Computed values

Calculations on Cu2InGaO4 [No. 164] with r²SCAN+D3(BJ) yield a formation energy per atom of -1.37 eV/atom.